First-principles data

Formula; Space group; Functional; Bulk modulus [GPa]
Hf2Ir; P4/mmm, #123; MACE-MPA-0 (machine-learned potential); 157
V6AlSn; Amm2; PBEsol; 168
BeCd3TeSe3; R3m; Hartree-Fock+SOC; 49
Sr2PbSnO; P4/mmm, #123; HSE06; 50
Ga4CO4; Cmc2_1, #36; PBEsol; 116
BaHfV2O8; P-3m1; PET-MAD-S 1.6 (machine-learned potential); 69
NbCu3; Pm-3m; PBEsol; 166
ScHfTi4; P-6; HSE06; 106
AgCuHgSiTe4; I-4; PET-OMat-S (machine-learned potential); 42
Nb4Mo3Pt; Pmmm; MACE-MPA-0 (machine-learned potential); 237
Pt6ZnGa; Cmmm, #65; PBEsol; 241
Sc4SbS4; I4/m, #87; PBEsol; 76